DFT results

Crystal; Symmetry; Method; Directionally averaged hole effective mass (harmonic mean) [m₀]
YGaN2; I41/amd; DFT (PBE); 0.532